Relaxed structures from a DFT study of Al on In's site near the interface of amorphous Al2O3 on amorphous In3GaZn2O8

They can include metastable forms and reference structures, such as a clean host or a free molecule. Learned potentials proposed many of the starting structures, and made any amorphous part.

A periodic cell (Al53Ga10In29O158Zn20), relaxed in r2SCAN:
270
Lattice="11 0 0 0 11 0 0 0 26.1985" pbc="T T T"
O 7.537 9.481 0.24
O 0.329 10.07 0.206
In 8.239 3.527 0.395
In 2.555 3.754 0.641
O 5.541 7.17 0.622
Zn 6.929 0.241 0.814
Zn 3.588 0.344 0.77
O 9.216 5.192 1.022
Ga 5.729 5.28 1.05
O 5.968 3.197 1.144
In 3.463 7.463 1.107
In 9.387 9.105 1.087
O 1.307 7.733 1.157
O 3.85 5.225 1.418
In 0.086 6.027 1.427
Zn 0.043 2.434 1.624
O 9.175 2.252 1.717
O 3.263 9.681 1.743
O 3.281 2.041 1.911
Zn 1.326 9.716 1.964
O 1.029 3.997 2.271
O 5.845 0.121 2.43
O 9.434 7.499 2.426
O 0.853 0.805 2.565
O 8.845 10.521 2.579
Zn 8.448 5.733 2.73
In 5.331 2.13 2.793
O 6.514 5.641 2.764
O 3.918 7.267 3.173
Zn 4.117 5.188 3.425
Ga 10.32 0.105 3.506
Ga 2.331 1.554 3.479
Zn 8.858 2.734 3.544
O 0.554 6.521 3.633
O 0.236 9.451 3.644
In 4.262 9.459 3.587
O 7.152 1.974 3.955
O 9.426 4.511 4.032
Ga 10.174 7.745 4.144
O 4.704 3.524 4.201
O 6.138 8.927 4.209
In 7.251 10.707 4.163
O 3.526 0.374 4.284
In 0.636 4.444 4.328
Zn 2.297 7.128 4.305
O 10.023 1.499 4.619
In 6.402 6.893 4.592
O 2.652 5.295 4.835
O 1.755 2.589 4.894
O 8.522 7.138 5.038
O 2.932 8.716 5.242
Zn 1.167 9.496 5.395
In 6.296 2.883 5.644
O 8.802 10.164 5.611
O 6.828 5.004 5.703
O 10.82 8.117 5.923
O 6.31 0.497 5.991
Zn 4.28 0.516 6.061
In 8.94 4.998 6.083
In 3.122 3.919 6.231
O 0.096 4.86 6.32
O 5.17 6.963 6.315
In 9.144 1.054 6.494
Zn 1.168 1.605 6.538
O 4.492 2.394 6.627
O 8.114 2.963 6.772
In 8.838 8.42 6.891
O 1.179 10.669 6.879
Zn 0.362 6.586 7.082
In 3.867 8.26 7.159
Zn 5.856 5.492 7.354
O 10.606 1.98 7.543
O 4.272 10.299 7.612
O 9.342 6.437 7.681
O 2.106 2.86 7.753
O 1.767 7.774 7.891
In 6.402 10.762 8.009
O 4.158 4.747 8.099
O 7.156 8.76 8.1
Ga 0.916 9.49 8.236
O 8.335 0.553 8.392
In 3.988 2.56 8.724
O 10.156 9.171 8.805
O 5.937 1.717 8.921
In 7.761 2.779 8.889
O 6.81 4.832 8.955
In 0.37 3.037 9.12
Zn 8.615 5.608 9.281
O 4.342 8.073 9.313
O 9.427 3.856 9.731
Zn 2.219 7.509 9.839
O 1.772 9.65 9.878
In 3.884 10.121 9.87
O 3.21 1.063 9.952
In 4.81 5.219 10.095
In 6.516 8.226 10.055
In 9.296 0.069 10.152
O 5.971 10.284 10.227
O 10.847 1.367 10.414
O 1.807 3.807 10.398
O 8.461 7.216 10.438
Ga 10.117 8.058 10.354
O 0.472 6.895 10.633
Zn 1.49 0.445 10.736
O 4.609 3.251 10.717
Zn 5.958 1.454 10.916
O 7.961 1.633 10.894
O 3.154 6.333 11.062
O 5.967 6.505 11.245
O 9.888 9.527 11.526
Ga 2.988 2.848 11.582
In 9.267 2.887 11.877
In 1.371 5.335 11.877
Zn 7.871 6.345 12.153
O 2.11 1.409 12.293
In 4.351 7.519 12.335
O 3.414 9.563 12.349
O 10.837 3.977 12.481
O 8.012 4.516 12.649
O 5.256 1.248 12.694
O 6.086 8.659 12.654
O 2.908 4.179 12.854
Zn 5.175 10.366 12.983
O 10.077 1.342 13.33
Ga 9.995 8.979 13.301
O 8.691 7.626 13.44
Ga 0.909 1.357 13.627
O 0.726 8.409 13.771
Al 2.397 9.257 13.843
O 0.862 5.643 14.049
O 3.223 7.522 14.029
Ga 5.903 2.021 14.195
Al 10.976 4.16 14.211
O 5.688 3.873 14.265
Al 7.513 4.179 14.298
O 7.72 2.382 14.442
Zn 3.854 4.455 14.388
O 1.502 10.806 14.429
In 7.118 8.554 14.505
O 6.315 10.479 14.675
O 0.961 2.81 14.765
O 9.439 9.922 14.809
Al 0.784 7.077 14.964
In 9.172 1.071 15.22
O 9.494 4.405 15.189
O 7.312 5.673 15.356
O 3.041 9.329 15.606
O 10.211 7.251 15.832
Al 3.629 7.604 15.849
O 5.266 1.577 15.935
O 4.052 5.761 15.893
O 5.619 7.675 15.883
Al 8.982 5.967 15.984
Al 1.852 10.503 16.19
Al 6.152 0.071 16.304
O 3.023 3.518 16.285
O 1.915 6.87 16.271
Al 9.765 8.953 16.291
Al 5.778 5.852 16.368
Al 1.249 2.623 16.54
O 8.074 8.461 16.577
O 10.41 2.032 16.728
Al 2.377 5.176 16.696
O 7.843 0.385 16.784
O 2.084 1.107 16.822
O 0.308 9.719 16.881
Al 4.554 2.871 16.951
O 0.659 4.325 17.006
O 5.736 4.19 17.219
Al 9.784 3.614 17.301
Al 6.536 8.277 17.449
O 5.486 9.838 17.371
O 8.895 5.201 17.584
O 8.046 2.902 17.777
O 3.86 7.747 17.844
O 6.608 6.43 17.939
Al 7.264 4.463 18.106
O 2.61 10.24 18.171
Al 7.921 1.25 18.322
Al 4.099 9.392 18.35
O 4.204 2.029 18.438
O 2.553 5.294 18.449
Al 0.839 9.631 18.622
Al 2.547 1.113 18.675
O 1.439 2.577 18.72
Al 2.694 6.965 18.924
O 6.467 0.632 19.142
O 10.215 3.517 19.133
Al 1.089 4.38 19.06
O 1.322 8.02 19.139
O 6.814 8.575 19.215
O 10.144 9.12 19.226
O 9.323 0.902 19.349
O 0.041 5.783 19.43
O 0.803 0.223 19.501
Al 10.882 1.865 19.465
Al 7.195 6.844 19.669
O 7.477 4.764 19.857
Al 9.424 5.064 19.9
Al 10.652 7.467 19.884
Al 5.066 1.573 19.953
O 8.909 6.84 20.007
O 4.52 9.383 20.134
Al 9.46 10.367 20.236
Al 6.369 10.023 20.27
O 3.333 0.9 20.381
O 3.405 6.811 20.534
O 1.816 4.318 20.875
O 5.911 6.428 20.851
O 5.891 2.867 20.954
O 7.957 10.235 21.056
O 0.437 1.919 21.215
Al 6.116 4.672 21.301
Al 4.801 7.793 21.293
Al 0.947 0.209 21.413
O 5.553 0.398 21.367
O 2.067 9.842 21.529
Al 3.78 10.513 21.47
O 9.808 4.663 21.596
Al 2.912 5.514 21.616
O 0.124 7.466 21.603
O 10.406 10.42 21.702
O 6.145 8.816 21.96
Al 1.34 3.109 22.068
O 4.335 4.603 22.192
Al 6.481 1.713 22.293
Al 1.675 8.173 22.376
Al 0.072 5.781 22.493
O 3.596 8.279 22.584
Al 7.532 9.6 22.647
O 8.145 2.308 22.679
O 7.154 4.874 22.817
O 1.849 6.312 22.779
O 2.733 2.432 22.992
Al 8.796 4.115 22.953
O 0.594 4.052 23.313
O 3.958 10.933 23.282
O 0.985 0.435 23.409
Al 10.437 10.027 23.407
Al 4.111 3.425 23.502
O 8.957 8.926 23.459
O 6.998 0.101 23.56
O 5.557 2.41 23.678
O 9.781 5.91 23.743
Al 2.618 0.872 23.864
O 0.718 8.821 23.852
O 4.963 6.433 24.09
Al 6.517 5.769 24.23
Al 4.099 7.903 24.214
Al 8.511 1.514 24.252
Al 5.381 10.804 24.345
Al 9.209 7.401 24.406
O 9.807 0.337 24.555
O 9.31 3.376 24.592
O 7.513 7.13 24.832
O 5.339 9.101 24.816
Al 0.043 3.851 24.953
O 3.976 3.399 25.289
O 2.773 8.041 25.35
Al 0.501 0.61 25.361
O 2.321 0.619 25.543
O 7.432 1.792 25.65
Al 5.654 2.591 25.586
O 6.566 4.616 25.575
Al 0.978 8.412 25.62
O 5.157 0.769 25.825
O 10.222 7.775 25.797
Al 6.507 8.219 25.826
O 0.426 2.334 25.858
O 0.987 4.955 25.961

A periodic cell (Al53Ga10In29O158Zn20), relaxed in HSE06:
270
Lattice="11 0 0 0 11 0 0 0 26.1985" pbc="T T T"
O 7.547 9.468 0.235
O 0.335 10.06 0.199
In 8.251 3.524 0.388
O 5.54 7.189 0.603
In 2.598 3.752 0.652
Zn 6.931 0.227 0.785
Zn 3.599 0.341 0.76
O 9.26 5.161 1.025
Ga 5.753 5.307 1.039
O 6.004 3.194 1.121
In 3.472 7.467 1.09
O 1.315 7.709 1.129
In 9.388 9.083 1.074
O 3.883 5.222 1.414
In 0.116 6.001 1.413
Zn 0.07 2.415 1.603
O 9.197 2.258 1.701
O 3.277 9.672 1.741
O 3.309 2.033 1.913
Zn 1.339 9.709 1.947
O 1.066 3.972 2.27
O 5.876 0.13 2.42
O 9.476 7.484 2.4
O 0.88 0.798 2.57
O 8.876 10.489 2.581
O 6.549 5.669 2.743
Zn 8.49 5.714 2.727
In 5.381 2.128 2.761
O 3.921 7.26 3.144
Zn 4.136 5.16 3.425
Ga 10.347 0.087 3.493
Ga 2.362 1.544 3.482
Zn 8.892 2.703 3.535
O 0.578 6.489 3.608
O 0.265 9.438 3.639
In 4.264 9.435 3.582
O 7.179 1.96 3.949
O 9.457 4.484 4.032
Ga 10.213 7.728 4.112
O 4.759 3.495 4.166
O 6.143 8.933 4.193
In 7.271 10.702 4.152
O 3.525 0.336 4.287
In 0.669 4.421 4.316
Zn 2.321 7.084 4.281
O 10.043 1.466 4.616
In 6.45 6.9 4.571
O 2.687 5.256 4.846
O 1.788 2.573 4.904
O 8.55 7.144 4.998
O 2.929 8.68 5.221
Zn 1.182 9.488 5.402
In 6.319 2.891 5.614
O 8.797 10.176 5.63
O 6.878 4.996 5.684
O 10.832 8.101 5.897
Zn 4.331 0.541 6.033
O 6.345 0.512 5.978
In 8.976 4.953 6.074
In 3.108 3.913 6.288
O 0.126 4.861 6.284
O 5.192 6.928 6.251
In 9.175 1.061 6.498
Zn 1.188 1.601 6.562
O 4.529 2.417 6.635
O 8.106 2.945 6.781
In 8.871 8.393 6.836
O 1.161 10.658 6.891
Zn 0.366 6.575 7.068
In 3.878 8.203 7.089
Zn 5.879 5.469 7.323
O 10.609 2.079 7.492
O 4.345 10.242 7.524
O 9.347 6.402 7.653
O 2.148 2.817 7.805
O 1.775 7.757 7.867
O 7.197 8.743 8.016
In 6.481 10.746 7.952
O 4.167 4.757 8.08
Ga 0.927 9.472 8.243
O 8.386 0.552 8.407
In 4.045 2.536 8.744
O 10.182 9.145 8.816
In 7.766 2.767 8.894
O 6.813 4.828 8.946
O 5.98 1.675 8.956
In 0.373 2.973 9.159
O 4.397 8.005 9.194
Zn 8.633 5.573 9.268
In 3.951 10.066 9.673
O 9.413 3.806 9.768
Zn 2.172 7.505 9.829
O 1.861 9.592 9.844
O 3.331 0.979 9.929
In 6.519 8.151 9.911
In 4.764 5.27 10.067
In 9.362 0.076 10.165
O 6.009 10.193 10.161
O 0.012 1.215 10.301
O 1.73 3.852 10.429
O 8.442 7.192 10.418
Ga 10.084 8.055 10.361
O 0.434 6.895 10.648
O 4.533 3.319 10.684
Zn 1.661 0.38 10.787
Zn 6.033 1.248 10.91
O 8.025 1.595 10.921
O 3.126 6.376 11.057
O 5.922 6.562 11.21
O 9.861 9.511 11.537
Ga 2.953 2.957 11.598
In 1.307 5.371 11.898
In 9.171 2.938 11.964
Zn 7.791 6.409 12.167
O 2.145 1.479 12.304
In 4.289 7.548 12.354
O 3.348 9.571 12.42
O 10.786 3.979 12.514
O 5.317 1.213 12.682
O 7.96 4.571 12.694
O 5.989 8.637 12.78
O 2.879 4.273 12.867
Zn 5.08 10.354 13.061
O 10.089 1.372 13.343
Ga 9.956 8.988 13.32
O 8.63 7.671 13.459
Ga 0.923 1.385 13.625
O 0.681 8.428 13.813
Al 2.352 9.249 13.887
O 0.792 5.675 14.04
O 3.171 7.511 14.06
Ga 5.919 1.973 14.206
Al 10.962 4.168 14.24
O 5.649 3.827 14.286
Al 7.435 4.186 14.319
O 7.73 2.4 14.419
Zn 3.827 4.434 14.425
O 1.492 10.832 14.445
In 7.078 8.59 14.55
O 6.302 10.525 14.715
O 0.976 2.833 14.774
O 9.428 9.951 14.825
Al 0.76 7.085 14.989
In 9.178 1.092 15.226
O 9.514 4.401 15.265
O 7.295 5.652 15.398
O 3.003 9.325 15.635
O 10.179 7.263 15.85
O 4.041 5.768 15.92
Al 3.598 7.6 15.868
O 5.605 7.677 15.917
O 5.278 1.592 15.96
Al 8.969 5.965 16.011
Al 1.83 10.518 16.205
O 3.03 3.525 16.296
O 1.89 6.854 16.29
Al 9.746 8.971 16.296
Al 6.159 0.091 16.352
Al 5.759 5.867 16.408
Al 1.245 2.63 16.552
O 8.051 8.497 16.588
O 10.41 2.048 16.723
Al 2.377 5.176 16.725
O 7.854 0.417 16.794
O 2.08 1.118 16.835
O 0.29 9.73 16.894
Al 4.559 2.881 16.968
O 0.672 4.329 17.025
Al 9.787 3.634 17.29
O 5.729 4.204 17.25
O 5.478 9.846 17.392
Al 6.524 8.284 17.47
O 8.899 5.221 17.62
O 8.05 2.925 17.78
O 3.838 7.755 17.854
O 6.609 6.438 17.959
Al 7.266 4.479 18.12
O 2.598 10.253 18.181
Al 7.93 1.276 18.331
O 4.201 2.038 18.45
Al 4.082 9.398 18.354
O 2.551 5.299 18.472
Al 0.831 9.64 18.631
Al 2.547 1.123 18.684
O 1.44 2.582 18.731
Al 2.68 6.972 18.938
O 6.471 0.651 19.135
O 10.223 3.529 19.13
Al 1.082 4.386 19.068
O 1.315 8.032 19.151
O 6.803 8.574 19.228
O 10.142 9.129 19.236
O 9.328 0.922 19.353
O 0.045 5.795 19.437
O 0.793 0.23 19.511
Al 10.887 1.879 19.475
Al 7.196 6.847 19.686
O 7.475 4.776 19.869
Al 9.426 5.077 19.89
Al 10.649 7.477 19.892
Al 5.069 1.58 19.959
O 8.91 6.848 20.011
O 4.514 9.392 20.132
Al 9.469 10.386 20.235
Al 6.365 10.03 20.268
O 3.335 0.906 20.384
O 3.408 6.816 20.538
O 1.818 4.328 20.884
O 5.913 6.433 20.865
O 5.895 2.872 20.963
O 7.959 10.246 21.04
O 0.448 1.927 21.22
Al 6.122 4.676 21.312
Al 4.804 7.803 21.288
Al 0.949 0.216 21.419
O 5.558 0.407 21.358
O 2.067 9.85 21.532
Al 3.779 10.518 21.464
O 9.814 4.671 21.586
Al 2.918 5.521 21.621
O 0.125 7.473 21.606
O 10.406 10.435 21.703
O 6.145 8.834 21.945
Al 1.346 3.119 22.071
O 4.336 4.607 22.202
Al 6.496 1.715 22.294
Al 1.677 8.179 22.372
Al 0.075 5.785 22.48
O 3.598 8.287 22.577
Al 7.533 9.615 22.629
O 8.154 2.327 22.68
O 7.159 4.881 22.824
O 1.848 6.322 22.774
O 2.734 2.443 23.004
Al 8.814 4.148 22.958
O 0.593 4.061 23.31
O 3.962 10.945 23.268
O 0.994 0.441 23.404
O 8.954 8.932 23.439
Al 10.432 10.025 23.399
O 6.997 0.109 23.535
Al 4.122 3.422 23.504
O 5.563 2.406 23.676
O 9.768 5.913 23.718
O 0.719 8.829 23.845
Al 2.624 0.876 23.857
O 4.974 6.453 24.087
Al 8.547 1.55 24.245
Al 6.522 5.782 24.229
Al 4.105 7.917 24.206
Al 5.388 10.818 24.32
Al 9.211 7.409 24.382
O 9.815 0.338 24.54
O 9.329 3.38 24.589
O 7.518 7.145 24.814
O 5.345 9.117 24.799
Al 0.07 3.825 24.952
Al 0.514 0.591 25.34
O 3.998 3.394 25.291
O 2.781 8.049 25.341
O 2.332 0.602 25.53
O 7.449 1.799 25.628
Al 5.671 2.58 25.576
O 6.593 4.652 25.587
Al 0.98 8.411 25.608
O 5.174 0.764 25.812
O 0.432 2.306 25.84
O 10.222 7.783 25.769
Al 6.508 8.227 25.801
O 1.018 4.913 25.968

A periodic cell (Al53Ga10In29O158Zn20), relaxed in HSE06:
270
Lattice="11 0 0 0 11 0 0 0 26.1985" pbc="T T T"
O 7.54 9.464 0.244
O 0.33 10.057 0.207
In 8.246 3.518 0.387
In 2.587 3.758 0.648
O 5.538 7.179 0.604
Zn 6.924 0.222 0.8
Zn 3.591 0.345 0.77
O 9.25 5.162 1.023
Ga 5.746 5.297 1.04
O 5.99 3.194 1.128
In 3.474 7.467 1.097
O 1.319 7.708 1.141
In 9.383 9.09 1.082
O 3.874 5.225 1.411
In 0.104 6.008 1.416
Zn 0.063 2.429 1.606
O 9.192 2.261 1.705
O 3.272 9.675 1.744
O 3.299 2.046 1.907
Zn 1.336 9.71 1.953
O 1.057 3.984 2.275
O 5.862 0.134 2.429
O 9.46 7.49 2.406
O 0.872 0.806 2.563
O 8.861 10.503 2.576
O 6.538 5.67 2.745
Zn 8.476 5.722 2.72
In 5.363 2.133 2.768
O 3.929 7.267 3.148
Zn 4.13 5.175 3.419
Ga 10.336 0.103 3.483
Ga 2.348 1.561 3.472
Zn 8.884 2.723 3.534
O 0.568 6.506 3.611
O 0.248 9.45 3.632
In 4.265 9.454 3.578
O 7.17 1.979 3.939
O 9.448 4.503 4.029
Ga 10.199 7.74 4.116
O 4.745 3.511 4.168
O 6.139 8.946 4.198
In 7.265 10.716 4.152
O 3.525 0.362 4.27
In 0.658 4.439 4.318
Zn 2.314 7.104 4.27
O 10.038 1.481 4.606
In 6.437 6.912 4.567
O 2.677 5.278 4.838
O 1.78 2.592 4.891
O 8.537 7.16 5.004
O 2.925 8.701 5.205
Zn 1.173 9.5 5.391
In 6.32 2.912 5.609
O 8.79 10.193 5.625
O 6.865 5.016 5.683
O 10.82 8.123 5.896
O 6.341 0.539 5.966
Zn 4.326 0.58 6.011
In 8.965 4.983 6.068
In 3.116 3.927 6.259
O 0.113 4.88 6.286
O 5.188 6.951 6.258
In 9.172 1.08 6.485
Zn 1.19 1.613 6.544
O 4.53 2.444 6.628
O 8.114 2.969 6.763
In 8.854 8.417 6.841
O 1.179 10.674 6.877
Zn 0.358 6.598 7.064
In 3.874 8.233 7.077
Zn 5.87 5.489 7.325
O 10.617 2.063 7.493
O 4.333 10.277 7.488
O 9.339 6.433 7.645
O 2.142 2.845 7.77
O 1.777 7.787 7.848
In 6.471 10.786 7.944
O 7.19 8.783 8.036
O 4.166 4.775 8.092
Ga 0.927 9.494 8.23
O 8.375 0.581 8.389
In 4.022 2.592 8.739
O 10.183 9.183 8.806
O 5.957 1.72 8.926
In 7.76 2.788 8.875
O 6.815 4.839 8.938
In 0.375 3.005 9.136
O 4.37 8.078 9.201
Zn 8.625 5.605 9.258
In 3.935 10.142 9.608
O 9.419 3.835 9.725
Zn 2.222 7.528 9.798
O 1.857 9.641 9.837
O 3.297 1.038 9.931
In 6.522 8.232 9.953
In 9.336 0.092 10.148
In 4.806 5.261 10.079
O 5.979 10.271 10.133
O 10.955 1.275 10.316
Ga 10.114 8.074 10.342
O 1.796 3.823 10.381
O 8.464 7.232 10.399
O 0.469 6.911 10.592
Zn 1.607 0.433 10.746
O 4.572 3.31 10.71
Zn 5.985 1.354 10.908
O 7.993 1.622 10.889
O 3.163 6.387 11.03
O 5.955 6.587 11.175
O 9.882 9.533 11.523
Ga 2.976 2.928 11.619
In 1.35 5.362 11.827
In 9.181 2.951 11.9
Zn 7.823 6.415 12.121
O 2.118 1.452 12.31
In 4.331 7.618 12.29
O 10.85 3.922 12.418
O 3.327 9.538 12.531
O 7.97 4.577 12.608
O 6.042 8.736 12.643
O 5.268 1.28 12.695
O 2.845 4.237 12.88
Zn 5.102 10.412 13.075
O 10.04 1.407 13.329
Ga 9.922 9.011 13.305
O 8.615 7.685 13.439
Ga 0.869 1.48 13.613
O 0.7 8.455 13.781
O 0.704 5.755 13.898
Al 2.193 9.475 13.856
Al 10.939 4.218 14.136
Zn 3.982 5.016 14.143
O 3.607 7.008 14.059
Ga 5.821 2.171 14.175
O 5.669 4.016 14.223
Al 7.524 4.254 14.284
O 7.66 2.447 14.42
In 7.015 8.528 14.518
O 1.424 10.937 14.505
O 6.249 10.441 14.717
O 0.926 2.907 14.768
O 9.448 9.976 14.812
O 9.432 4.481 15.038
Al 0.716 7.087 14.953
In 9.115 1.131 15.205
O 7.294 5.714 15.383
O 2.892 9.194 15.495
O 10.164 7.27 15.832
Al 3.631 7.506 15.847
O 5.228 1.618 15.896
O 5.601 7.66 15.944
Al 8.975 5.945 15.976
O 4.067 5.697 16.13
O 1.899 6.767 16.173
Al 6.112 0.107 16.305
Al 9.721 8.979 16.276
Al 1.818 10.476 16.251
O 2.943 3.468 16.415
Al 5.792 5.827 16.445
Al 1.231 2.638 16.531
O 8.038 8.524 16.579
O 10.374 2.05 16.696
O 7.8 0.433 16.769
Al 2.396 5.13 16.751
O 2.012 1.094 16.861
O 0.271 9.691 16.907
Al 4.522 2.887 16.958
O 0.601 4.302 17.085
O 5.779 4.141 17.254
Al 9.802 3.576 17.417
O 5.449 9.86 17.38
Al 6.524 8.293 17.461
O 8.895 5.153 17.558
O 3.797 7.76 17.849
O 8.074 2.876 17.861
O 6.629 6.423 17.974
Al 7.286 4.429 18.14
O 2.583 10.213 18.122
Al 7.924 1.22 18.342
O 4.211 1.989 18.432
Al 4.08 9.388 18.366
O 2.501 5.304 18.5
Al 0.807 9.607 18.643
Al 2.535 1.117 18.678
O 1.422 2.558 18.797
Al 2.68 6.964 18.959
Al 1.06 4.366 19.091
O 6.476 0.607 19.166
O 10.206 3.492 19.219
O 1.302 8.005 19.167
O 6.791 8.569 19.226
O 10.131 9.095 19.262
O 9.337 0.87 19.354
O 0.804 0.189 19.537
Al 10.89 1.84 19.528
O 0.007 5.765 19.468
Al 7.188 6.839 19.685
O 7.487 4.751 19.887
Al 10.638 7.448 19.918
Al 5.065 1.548 19.953
Al 9.409 5.055 19.968
O 8.893 6.83 20.047
O 4.506 9.37 20.143
Al 6.362 10.011 20.286
Al 9.462 10.35 20.259
O 3.339 0.867 20.37
O 3.407 6.799 20.556
O 1.803 4.316 20.912
O 5.91 6.413 20.867
O 5.884 2.852 20.961
O 7.955 10.224 21.065
O 0.44 1.888 21.265
Al 6.115 4.657 21.317
Al 4.801 7.781 21.303
Al 0.945 0.18 21.442
O 5.548 0.386 21.379
Al 3.777 10.496 21.477
O 9.808 4.65 21.645
Al 2.912 5.503 21.637
O 0.128 7.441 21.63
O 2.068 9.826 21.555
O 10.402 10.402 21.725
O 6.144 8.813 21.955
Al 1.342 3.096 22.09
O 4.333 4.587 22.209
Al 6.481 1.703 22.293
Al 1.677 8.155 22.394
Al 0.084 5.762 22.524
O 3.599 8.274 22.589
O 8.139 2.301 22.691
Al 7.53 9.59 22.651
O 7.152 4.861 22.832
O 1.859 6.306 22.803
O 2.734 2.413 23.007
Al 8.789 4.101 22.982
O 0.608 4.044 23.334
O 3.956 10.925 23.285
O 0.986 0.408 23.431
Al 10.431 10.005 23.424
Al 4.115 3.401 23.508
O 8.951 8.912 23.463
O 7.005 0.092 23.559
O 5.557 2.385 23.683
O 9.795 5.899 23.772
Al 2.617 0.854 23.872
O 0.713 8.803 23.862
O 4.975 6.445 24.085
Al 6.52 5.771 24.234
Al 4.107 7.908 24.216
Al 8.51 1.499 24.252
Al 5.385 10.81 24.334
Al 9.217 7.393 24.41
O 9.803 0.32 24.557
O 9.315 3.361 24.6
O 7.519 7.13 24.825
O 5.35 9.107 24.805
Al 0.051 3.829 24.965
O 3.992 3.388 25.292
Al 0.504 0.59 25.354
O 2.784 8.047 25.351
O 2.323 0.605 25.547
O 7.435 1.786 25.645
Al 5.662 2.573 25.586
O 6.586 4.637 25.587
Al 0.981 8.405 25.624
O 5.164 0.757 25.823
O 0.423 2.308 25.848
O 10.221 7.779 25.798
Al 6.51 8.217 25.808
O 1.006 4.916 25.975
